DFT results

crystal  symmetry  theory  mean Bader basin volume (Ti) [Å³]  mean Bader basin volume (V) [Å³]  mean Bader basin volume (P) [Å³]  mean Bader basin volume (O) [Å³]
TiV(PO4)3  R3c, #161  r²SCAN  6.6  6.2  2.8  15.8